DFT results

TaTl2RbS4 (space group Ama2)
functional: r2SCAN
calculated density: 5.51 g/cm³
ΔE vs. competing phases: 11 meV/atom
cohesive energy E_c: 4.12 eV per atom

Pd2GdSi (space group Pnma)
functional: r2SCAN
calculated density: 9.28 g/cm³
ΔE vs. competing phases: -18 meV/atom
cohesive energy E_c: 5.18 eV per atom
total DOS at the Fermi energy: 0.40 per eV per atom